BaCaPt2Ga2 (space group P-3m1), Mg substituting for Ca, 1 in 4 by TM (remark: doubtful: it includes the strain energy of another functional's geometry) => substitution energy 0.20 eV
URhAl (space group P-62m, hexagonal), point defect Ag_Rh (next to 6 Al and 3 U), on 1 of 9 sublattice sites by LDA (remark: doubtful: it includes the strain energy of another functional's geometry) => substitution energy 2.19 eV
TiNb3Mo4 (space group Pmmm, orthorhombic), vanadium at the niobium position (site 1 of 2), on 1 of 12 sublattice sites by HSE06 => substitution energy 0.25 eV
L21 MgNi2Sb, point defect Ag_Ni, on 1 of 16 sublattice sites by LDA (remark: doubtful: it includes the strain energy of another functional's geometry) => substitution energy 0.82 eV
TlPdF3 (space group Pm-3m, cubic), point defect Hg_Tl, on 1 of 8 sublattice sites by HSE06 (remark: doubtful) => substitution energy 2.21 eV
rhombohedral aluminum carbide, bismuth incorporated on the aluminum sublattice (site 1 of 2), 1 in 28 by PBEsol => substitution energy 6.53 eV
Cs2NaWF6 (space group Fm-3m), Ba substituting for Cs, 1 in 6 by r2SCAN => substitution energy -0.90 eV
Ag3Te2 (space group P2, monoclinic), point defect Li_Ag (10-fold site), on 1 of 18 sublattice sites by HSE06 => substitution energy -1.26 eV